Computed values

alpha-quartz SiO2 (P3221), S on O's site next to interstitial O, in its lowest form at each charge | DFT (r2SCAN) (remark: not checked against measurements) | (+/0) donor level above the valence band 1.58 eV | pressure dependence of the (+1/0) level above E<sub>V</sub>, d(E<sub>T</sub> − E<sub>V</sub>)/dP 31 meV/GPa | pressure coefficient of E<sub>C</sub> − ε(+1/0) 62 meV/GPa
interstitial B at the Σ5 (310)[001] symmetric tilt grain boundary in θ-CuAl2, solute concentration per unit boundary area: 1.1 nm⁻² | RPBE (remark: not checked against measurements; may include another fault beside the boundary) | most-stable-site segregation energy, bulk CuAl<sub>2</sub> same-site reference, negative when bound -0.26 eV
anatase titania (I4<sub>1</sub>/amd), substitutional Mn impurity at the Ti site, charge 0, spin 3/2, about D2d symmetry, nucleus: O with 1 Mn at 1.90 Å and 2 Ti at 1.93 to 1.99 Å, 1.9 Å from the atom with the most spin, mean of 4 alike | PBEsol on HSE06 geometries | ¹⁷O isotropic hyperfine coupling constant -0.06 MHz | axial component of the ¹⁷O hyperfine tensor, (A∥ − A<sub>iso</sub>)/2 2.36 MHz | ¹⁷O quadrupolar coupling constant C<sub>Q</sub> -3.37 MHz | atomic spin population (Voronoi partitioning) 0.036 electrons
clean Si(001)-2×1, strained by −1.5% in its plane, neutral Al atom on Si's site, 2.29 nm² cell | RPBE//r2SCAN+rVV10 (remark: r2SCAN+rVV10 missed its lab check; may include the trapping of the dopant's carrier) | energy of the atom in the outermost layer relative to the ninth layer -0.96 eV | segregation energy from layer 9 to layer 3 (between dimer rows), negative if favorable -0.25 eV | energy change on moving the atom from the ninth to the fourth layer, between dimer rows -0.17 eV | segregation energy from layer 9 to layer 6, negative if favorable -0.03 eV